Zr3C2 (#166) was studied in r2SCAN, where its lattice constant a equals 3.340 Å, its lattice constant c equals 24.40 Å, its density equals 6.289 g/cm³, its mean distance to the nearest neighbour equals 2.291 Å and its shortest distance between two atoms equals 2.266 Å.

Within HSE06, the (100) surface of Co3Pd (I4/mmm) (7.2 Å film) (remark: doubtful: the run may have ended in a false, metastable or unconverged electronic or spin state) is found to have a magnetic moment of 1.57 μB per atom.